First-principles data

| Crystal | System | Theory | Remark | Quadrupole interaction constant eQV_zz/h for zirconium-91 [MHz] | Voronoi spin population of the atom [electrons] |
|---|---|---|---|---|---|
| m-zirconium oxide | point defect Al_Zr, charge 0, spin 1/2, about C1 symmetry, nucleus: Zr with 7 O at 2.04 to 2.30 Å, 4.77 Å from the atom with the most spin | PBEsol on HSE06 geometries | a lower, rearranged state exists | -27.9 | 0.001 |